DFT results

- alpha-quartz silicon(IV) oxide, O-As pair (O_i–As_Si), charge 0, spin 1/2, about C1 symmetry, nucleus: O with 1 Si at 1.62 Å and 1 As at 1.78 Å, 2.2 Å from the atom with the most spin: DD-PBE0 on HSE06 geometries ¹⁷O Fermi contact term -23.0 MHz, anisotropic part b of the ¹⁷O hyperfine interaction (A∥ = a_iso + 2b) -25.0 MHz, electric quadrupole interaction constant eQV_zz/h of O-17 -6.83 MHz, Voronoi atomic spin population ρ 0.125 electrons
- monoclinic hafnium(IV) oxide [P21/c], Mo interstitial (Mo_i), charge +1, spin 1/2, about C1 symmetry, nucleus: O with 1 Mo at 2.10 Å and 3 Hf at 2.10 to 2.18 Å, 2.1 Å from the atom with the most spin: DD-PBE0 on HSE06 geometries ¹⁷O Fermi contact term 0.11 MHz, anisotropic part b of the ¹⁷O hyperfine interaction (A∥ = a_iso + 2b) -2.98 MHz, electric quadrupole interaction constant eQV_zz/h of O-17 -2.06 MHz, Voronoi atomic spin population ρ 0.023 electrons